Calculated properties

Sr$_2$ZrSnO$_6$ (P4/mmm) by DFT (PBEsol) -> volume 13.8 Å³/atom
GaAl$_3$N$_4$ (Pm), +1.5% biaxial strain in the (001) plane by SevenNet-0 (machine-learned potential) -> volume 11.1 Å³/atom
Fe$_6$CuSn$_4$ (R$\bar{3}$m) by DFT (PBEsol) -> volume 14.9 Å³/atom
In2Ga3AlN6 (Cm) by DFT (PBEsol) -> volume 12.5 Å³/atom